DFT results

| Formula | Space group | System | Method | Remark | P_min (q = 0), lowest principal value of the elastic dipole tensor P_ij (P > 0 for expansion) [eV] | Second-largest principal component of the elastic dipole tensor for charge state 0 (positive if the defect expands the lattice) [eV] | P_1 in the 0 charge state (elastic dipole principal values ordered P_1 ≥ P_2 ≥ P_3, positive for dilatation of the crystal) [eV] |
|---|---|---|---|---|---|---|---|
| o-HfO2 | Pca21 | zirconium substitutional on hafnium, in its lowest form at each charge | r2SCAN meta-GGA | not checked against measurements | 0.9 | 1.0 | 1.4 |